Calculated properties

Calculations on LaSbO₄ (lanthanum orthoantimonate) [C2/c] with HSE06 yield a computed band gap of 4.16 eV.
With r2SCAN, we obtain for MgAg₂O₃ [I-4m2] a density of 5.83 g/cm³, an energy above competing phases of 73 meV/atom, a cohesive energy of 3.68 eV/atom and a states at Fermi level of 0.26 per eV per atom.
Calculations on TcVF₇ [Cmmm] with r²SCAN+U yield a net magnetic moment of 0.00 μB per atom.
With HSE06, we obtain for BaRbI₃ [Pnma] a computed band gap of 4.97 eV.
With r2SCAN, we obtain for V2WPN [Cmcm] a net magnetic moment of 0.00 μB per atom.
With r2SCAN, we obtain for Na2O2 [P63/mmc] a bulk modulus of 52 GPa.
Calculations on chalcopyrite InAuTe₂ with r²SCAN+rVV10 yield a volume of 32.8 Å³ per atom.
Calculations on K2BC3N3 [Fdd2] with HSE06 yield a computed band gap of 3.44 eV.